Within a mean-field microkinetic model on rev-vdW-DF2 (worse than guessing on published processes), plasma-free ALD of Ru on Ru(0001) with Ru(CH2=CHCH=CH2)(C6H5C2H5) dosed first and O₃ second (doses: 10 Pa for 2 s then 100 Pa for 10 s, with 5 s purges, PhEt: ethylbenzene) (remark: this model missed its lab check; the precursor already loosens a ligand as it lands; the model has no sink for the precursor's carbon, so any that stays limits growth; self-limited growth; may be a numerical spike) is found to have a net Ru loading per cycle at T = 300 °C of 2.1 atoms/nm².
Within r2SCAN molecular dynamics, the recoil ejection of F from the surface of Cl-passivated Si(111) (one Cl per top-layer Si) after substitution of F for Cl at 5.2 nm⁻² (outward normal impulse on the fluorine atom, bound to 1 surface silicon atom and recessed 0.45 Å from the highest atom, 1.15 nm² simulation cell at 0 K) (remark: not checked against measurements) is found to have an est. post-escape outward K.E. of F (recoil energy 6.719 eV) of 0.10 eV and an est. post-escape outward K.E. of F (recoil energy 8.322 eV) of 2.05 eV.
The reaction O-H* + HfCl4 → O-HfCl3* + HCl at a full inhibitor layer of aniline (bound by aniline + OH* → C6H6N* + H2O; 4.3 per nm²) on amorphous InGaZnO₄ surface bearing 6.9 OH groups per nm² (1.16 nm² periodic slab model) was studied in HSE06-D3(BJ)//r2SCAN+rVV10 (remark: not checked against measurements; one patch of a glass that a learned potential made; the slab has a lower form), where its overall reaction energy, separated reactants to separated products equals 0.15 eV.
Within transition-state theory on ωB97M-V//r2SCAN+rVV10 with a CCSD(T) cluster correction, the etch step (*O)SiF3 + HF(g) + HF(g) → *OH + HF(g) + SiF4(g) (HF breaking the last Si-O back bond, with a second HF as the proton's relay; once the site has reacted with 1 HF) on a-SiO₂ surface, OH coverage 4.1 nm⁻² (site with one Si atom initially bonded to three F (1.56, 1.57, 1.57 Å) and one O (1.59 Å), 1.45 nm² surface cell) (remark: r2SCAN+rVV10 missed its lab check on barriers; one patch of a glass that a learned potential made; one site of one small amorphous model; the surface is metastable, as it has a lower form) is found to have a lg(k/s⁻¹) at 25 °C, reactant already adsorbed of -12.5, a lg(k/s⁻¹) at 250 °C, reactant already adsorbed of -2.0 and a lg(k/s⁻¹) at 600 °C, reactant already adsorbed of 3.5.
Intact adsorbed N2O on hydroxylated monoclinic HfO₂(-111) surface (2.3 terminal OH/nm², 2.3 bridging OH/nm²) (coverage 0.76 × 10¹⁴ cm⁻²) was studied in r2SCAN on r2SCAN+rVV10 geometries, where its adsorption-induced vacuum level shift ΔE_vac (relative to the surface without adsorbate) equals -0.15 eV.
the elementary step SiH₃Cl* + * → SiH₂Cl* + H* on Mo(110) was studied in rev-vdW-DF2 (remark: this method missed its lab check; it probably has a faster way to split; no saddle, as the path falls straight to the products), where its E_max(proposed path) − E(adsorbed reactant) equals 0.05 eV and its E_a,app along the proposed path (gas-phase reactant as reference) equals -2.47 eV.